First-principles data

At the DD-RSH-CAM level, Sc2YAl3N6 (P3m1) shows a computed direct band gap of 2.722 eV.